First-principles data

Formula	System	Functional	Remark	Result
Y-doped tetragonal (P42/nmc) HfO2 with Y on 12.5% of cation sites and compensating vacancies on 3.12% of O sites	stress-free, one quasi-random Hf28Y4O62 cell	HSE06	not checked against measurements; the tetragonal cell is distorted, and is tetragonal only on average; the cell is held, and may deform if free	one third of the trace of the optical dielectric tensor 4.33
atomic Cl adsorbed on GaAs(100)-(2×2), ending in As dimers with one H each	coverage 0.78 per nm²	r2SCAN+rVV10	a bond of the surface opens	shortest adsorbate–surface Cl–Ga distance 2.43 Å
the gas-phase ligand exchange Ni(CH2CHCH2)Cp + AlH(CH3)2 → NiHCp + Al(CH2CHCH2)(CH3)2	-	PW6B95-D3(BJ)//ωB97X-D3(BJ)	not checked against measurements	H(products) − H(reactants) at 298 K 76.4 kJ mol⁻¹
Ti(0001) with 0.8 F per nm² on its terrace	etch step *TiF + *F → TiF2(g) (the Ti is an adatom, and takes F from the terrace), 1.19 nm² cell	RPBE//r2SCAN+rVV10	not checked against measurements; a higher saddle may lie on the way; its electronic state is in doubt; r2SCAN+rVV10's magnetism here may be an artefact	activation barrier 0.60 eV; reverse activation barrier relative to the adsorbed products 0.07 eV